thermal ALD Rh on Rh(100), pulse sequence Rh(C5H5)(CO)2 → N₂H₄, doses: 10 Pa for 2 s then 100 Pa for 10 s, with 5 s purges; a mean-field microkinetic model on optB88-vdW//rev-vdW-DF2 (worse than guessing on published processes) (remark: this model missed its lab check; the precursor already loosens a ligand as it lands; the model has no sink for the precursor's carbon, so any that stays limits growth; no growth of Rh, with solid C favoured; that may be false, as this functional puts deposition too far uphill; a gap in growth may be false, as a full layer can jam in the model); net growth per cycle (GPC) of Rh at 200 °C: 0.00 atoms/nm²; net growth per cycle (GPC) of Rh at 300 °C: 0.00 atoms/nm²